Eu5(BO3)3F (Pnma); DFT (r2SCAN); theoretical minimum direct energy gap 0.35 eV
potassium scandium tetrafluoride (C2/m); hybrid DFT (HSE06); theoretical minimum direct energy gap 8.72 eV; theoretical E_gap with SO coupling 8.72 eV
BiAuOS (C2/m); hybrid DFT (HSE06); theoretical minimum direct energy gap 0.82 eV; theoretical E_gap with SO coupling 0.00 eV
UNbO5 (P222_1); hybrid DFT (HSE06); theoretical minimum direct energy gap 3.11 eV
SrBiO(AsO4) (P-1); hybrid DFT (HSE06); theoretical minimum direct energy gap 4.58 eV; theoretical E_gap with SO coupling 4.28 eV; theoretical Eg^dir (with SOC) 4.28 eV
Na3WO4F (Pnma); hybrid DFT (HSE06); theoretical minimum direct energy gap 6.39 eV; theoretical E_gap with SO coupling 6.36 eV; theoretical Eg^dir (with SOC) 6.39 eV
SrBeAsF (P4/nmm); hybrid DFT (HSE06); theoretical minimum direct energy gap 1.80 eV; theoretical E_gap with SO coupling 1.69 eV; theoretical Eg^dir (with SOC) 1.69 eV
Eu2H2ICl (P4mm); hybrid DFT (HSE06); theoretical minimum direct energy gap 2.59 eV; theoretical E_gap with SO coupling 2.25 eV
Zn2MnBr6 (Ibam); hybrid DFT (HSE06); theoretical minimum direct energy gap 4.59 eV
Na2Tb2ZrSe6 (C2/m); hybrid DFT (HSE06) (remark: 4f levels left out); theoretical minimum direct energy gap 2.55 eV
BaV10O15 (Cmce); hybrid DFT (HSE06); theoretical minimum direct energy gap 1.87 eV
AlAsO4 (I-4); hybrid DFT (HSE06); theoretical minimum direct energy gap 6.61 eV; theoretical E_gap with SO coupling 6.60 eV
ordered AgGaTe0.5Se1.5 (C2); hybrid DFT (HSE06); theoretical minimum direct energy gap 1.37 eV; theoretical E_gap with SO coupling 1.27 eV; theoretical Eg^dir (with SOC) 1.27 eV
Rb6CdBr8 (Fm-3m); hybrid DFT (HSE06); theoretical minimum direct energy gap 4.63 eV; theoretical E_gap with SO coupling 4.51 eV; theoretical Eg^dir (with SOC) 4.58 eV
Cs3HoNb2O8 (P-3m1); hybrid DFT (HSE06) (remark: 4f levels left out); theoretical minimum direct energy gap 6.13 eV
KTmMgBr6 (P-31c); hybrid DFT (HSE06) (remark: 4f levels left out); theoretical minimum direct energy gap 5.76 eV
C9H7NO4 (P2_1); hybrid DFT (HSE06); theoretical minimum direct energy gap 3.32 eV; theoretical E_gap with SO coupling 3.30 eV
Tl2AsHS4 (P1); hybrid DFT (HSE06); theoretical minimum direct energy gap 2.64 eV; theoretical E_gap with SO coupling 2.24 eV; theoretical Eg^dir (with SOC) 2.50 eV
YAuSnSeS2 (Cmcm); hybrid DFT (HSE06); theoretical minimum direct energy gap 1.37 eV; theoretical E_gap with SO coupling 0.85 eV; theoretical Eg^dir (with SOC) 1.31 eV
Cs4NpCl7 (C2/m); hybrid DFT (HSE06); theoretical minimum direct energy gap 3.79 eV
Rb5GdO4 (Pmmn); hybrid DFT (HSE06); theoretical minimum direct energy gap 3.04 eV
Cs4KH3F2 (Immm); r2SCAN+rVV10; theoretical minimum direct energy gap 3.19 eV
Rb3PtH5 (P4/mbm); hybrid DFT (HSE06); theoretical minimum direct energy gap 4.20 eV; theoretical E_gap with SO coupling 3.66 eV; theoretical Eg^dir (with SOC) 4.17 eV
Cs2Sb2O5 (P1); DFT (r2SCAN); theoretical minimum direct energy gap 4.00 eV; theoretical E_gap with SO coupling 3.85 eV